Within rev-vdW-DF2, monoclinic BiYS2Se (P2/m) is found to have a bulk modulus of 35 GPa.